Simulation summary

| formula | space group | system | method | net magnetization [μB/atom] |
|---|---|---|---|---|
| LuCr2Fe2Ge2 | Pnnm | - | DFT-PBE | 0.0 |
| FePb2TaO6 | C2/m | - | mBJ | 0.5 |
| Li2NiW2O8 | P-1 | -1.5% biaxial strain in the (010) plane | DFT-PBEsol | 0.2 |
| SrMnSi2O6 | C2/c | - | PBE+U | 0.0 |